DFT results

| compound | space group | case | functional | mean phonon thermal conductivity κph for 20 nm grains at room temperature from the Boltzmann transport equation with r2SCAN force constants and an altered mass for one atomic species [W/m-K] |
|---|---|---|---|---|
| MnAlSi | I4mm | temperature: 300, grain: 20, mass of: Al, mass: 69.7 | Boltzmann equation in r2SCAN, with Al's mass set to 69.7 | 7.62 |
| ZnGa2GeN4 | P-42m | temperature: 300, grain: 20, mass of: Ga, mass: 27.0 | Boltzmann equation in r2SCAN, with Ga's mass set to 27 | 11.07 |
| LuScH2O2 | P-4m2 | temperature: 300, grain: 20, mass of: Sc, mass: 175.0 | Boltzmann equation in r2SCAN, with Sc's mass set to 175 | 4.95 |
| CoAl3O6 | R3 | temperature: 300, grain: 20, mass of: Co, mass: 27.0 | Boltzmann equation in r2SCAN, with Co's mass set to 27 | 11.48 |
| ordered Ga0.5Al1.5O3 | R3 | temperature: 300, grain: 20, mass of: Ga, mass: 27.0 | Boltzmann equation in r2SCAN, with Ga's mass set to 27 | 9.82 |
| Be2GeSiN4 | Pmn2_1 | temperature: 300, grain: 20, mass of: Si, mass: 72.6 | Boltzmann equation in r2SCAN, with Si's mass set to 72.6 | 13.50 |
| MgBeSe2 | I-42d | temperature: 300, grain: 20, mass of: Be, mass: 24.3 | Boltzmann equation in r2SCAN, with Be's mass set to 24.3 | 4.22 |
| beryllium phosphorus nitride | R-3 | temperature: 300, grain: 20, mass of: Be, mass: 31.0 | Boltzmann equation in r2SCAN, with Be's mass set to 31 | 9.11 |
| Be2GaF7 | R-3 | temperature: 300, grain: 20, mass of: Ga, mass: 27.0 | Boltzmann equation in r2SCAN, with Ga's mass set to 27 | 3.35 |
| half-Heusler NbIrGe | F-43m | temperature: 300, grain: 20, mass of: Nb, mass: 50.9 | Boltzmann equation in r2SCAN+rVV10, with Nb's mass set to 50.9 | 6.86 |
| Be2Si2C3 | I-4m2 | temperature: 300, grain: 20, mass of: Be, mass: 14.0 | Boltzmann equation in r2SCAN+rVV10, with Be's mass set to 14 | 15.26 |